Computed values

Formula  System  Method  Remark  Result
amorphous SiO2 with 4.1 OH per nm²  MoCl5 adsorbed on a full inhibitor layer of butyl(dimethylamino)dimethylsilane (bound by SiMe2(nBu)(NMe2) + H* → SiC6H15* + C2H7N; 2.1 per nm²), less one molecule per cell,, 1.45 nm² cell  transition-state theory on HSE06-D3(BJ)//r2SCAN+rVV10  not checked against measurements; one patch of a glass that a learned potential made; the slab has a lower form; with estimated vibrations  Arrhenius desorption activation energy of the intact molecule at 400 °C 0.73 eV; base-10 logarithm of the rate constant for desorption of the intact molecule in s⁻¹ at 250 °C 9.5; base-10 logarithm of the rate constant for desorption of the intact molecule in s⁻¹ at 400 °C 11.1; base-10 logarithm of the rate constant for desorption of the intact molecule in s⁻¹ at 550 °C 12.1
bare W(110) surface  Mo(CO)6 adsorbed on a full inhibitor layer of pyrrole (bound by pyrrole → C4H4N* + ½ H2; 4.7 per nm²), lateral cell area: 1.48 nm²  transition-state theory on r2SCAN+rVV10  not checked against measurements; with estimated vibrations  Arrhenius desorption activation energy of the intact molecule at 250 °C 0.57 eV; log10 of the pre-exponential factor for molecular desorption in s⁻¹ at 250 °C 16.4; base-10 logarithm of the rate constant for desorption of the intact molecule in s⁻¹ at 150 °C 9.6; base-10 logarithm of the rate constant for desorption of the intact molecule in s⁻¹ at 250 °C 10.9; base-10 logarithm of the rate constant for desorption of the intact molecule in s⁻¹ at 350 °C 11.8
amorphous HfO2 film surface with an areal OH density of 6.7/nm²  tetrakis(tert-butoxo)hafnium adsorbed on a full inhibitor layer of butylphosphonic acid (bound by BuPO3H2 + OH* → PC4H10O3* + H2O; 3.3 per nm²), less one molecule per cell,, lateral cell area: 1.19 nm²  transition-state theory on HSE06-D3(BJ)//r2SCAN+rVV10  not checked against measurements; crowded by its periodic images; one patch of a glass that a learned potential made; with estimated vibrations  Arrhenius desorption activation energy of the intact molecule at 250 °C 1.21 eV; base-10 logarithm of the rate constant for desorption of the intact molecule in s⁻¹ at 150 °C 6.4; base-10 logarithm of the rate constant for desorption of the intact molecule in s⁻¹ at 250 °C 9.2; base-10 logarithm of the rate constant for desorption of the intact molecule in s⁻¹ at 350 °C 11.0
bare Ru(0001) surface  (diisopropylamino)silane adsorbed on a full inhibitor layer of aniline (bound by aniline → C6H6N* + ½ H2; 1.9 per nm²), less one molecule per cell,, lateral cell area: 1.57 nm²  transition-state theory on rev-vdW-DF2//r2SCAN+rVV10  not checked against measurements; with estimated vibrations  Arrhenius desorption activation energy of the intact molecule at 250 °C 3.30 eV; base-10 logarithm of the rate constant for desorption of the intact molecule in s⁻¹ at 150 °C -21.3; base-10 logarithm of the rate constant for desorption of the intact molecule in s⁻¹ at 250 °C -13.8; base-10 logarithm of the rate constant for desorption of the intact molecule in s⁻¹ at 350 °C -8.7